First-principles data

Calculations on YCrSbO6 (P-31c) with r2SCAN+U yield a volumetric mass density of 5.42 g/cc and a formation energy with respect to competing phases of 51 meV/atom.